formula & space group & functional & elastic constant C11 [GPa] & elastic constant C12 [GPa] & elastic constant C13 [GPa] & elastic constant C22 [GPa] & elastic constant C23 [GPa] & elastic constant C33 [GPa] \\
\hline
BaCaAgAu & Amm2 & r²SCAN & 54.9 & 28.2 & 29.1 & 46.4 & 22.2 & 48.4 \\
Cu₂Pd₂Fe & C2/m & r²SCAN & 241 & 170 & 117 & 214 & 142 & 249 \\